First-principles data

monoclinic HfMoS₄ (Pm), -2% biaxial strain in the (001) plane / PBE+D3(BJ) / largest Hf–ligand distance in the first coordination shell 2.550 Å / lattice strain perpendicular to the (001) planes 1.055 %
orthorhombic Hf₂Zr₃Ti₃Si₈ (Pmm2) / r2SCAN meta-GGA / largest Hf–ligand distance in the first coordination shell 3.337 Å
monoclinic Hf₅NbC₆ (C2/m), +1.2% biaxial strain in the (001) plane / r2SCAN meta-GGA / largest Hf–ligand distance in the first coordination shell 2.344 Å / lattice strain perpendicular to the (001) planes -0.577 %
HfTi3Si8 (Imm2) / DFT (PBE) / largest Hf–ligand distance in the first coordination shell 2.902 Å
ferroelectric orthorhombic hafnia, +1% biaxial strain in the (001) plane / DFT (PBE) / largest Hf–ligand distance in the first coordination shell 2.311 Å / lattice strain perpendicular to the (001) planes -0.540 %
orthorhombic Hf₂WVO₈ (Cmmm) / r2SCAN meta-GGA / largest Hf–ligand distance in the first coordination shell 2.118 Å
orthorhombic HfNbTi₂Si₄ (Pmmm) / DFT (PBEsol) / largest Hf–ligand distance in the first coordination shell 2.965 Å
monoclinic Hf₈C₃N₃ (C2/m), -2% biaxial strain in the (001) plane / r2SCAN meta-GGA / largest Hf–ligand distance in the first coordination shell 2.352 Å / lattice strain perpendicular to the (001) planes 1.729 %
monoclinic Sr₂HfSnO₆ (C2/m), -1% biaxial strain in the (001) plane / DFT (PBE) / largest Hf–ligand distance in the first coordination shell 2.077 Å / lattice strain perpendicular to the (001) planes 0.741 %
Na3HfF8 (Cmcm), -3% biaxial strain in the (010) plane / DFT (PBE) / largest Hf–ligand distance in the first coordination shell 2.018 Å / lattice strain perpendicular to the (010) planes 0.964 %
orthorhombic Pb₃HfTi₂O₉ (Cmmm), at 8 GPa / DFT-LDA / largest Hf–ligand distance in the first coordination shell 2.026 Å / relative volume variation -3.755 %
monoclinic K₂HfF₆ (potassium fluorohafnate) (C2/c), +1% biaxial strain in the (001) plane / DFT (PBEsol) / largest Hf–ligand distance in the first coordination shell 2.191 Å / lattice strain perpendicular to the (001) planes -0.682 %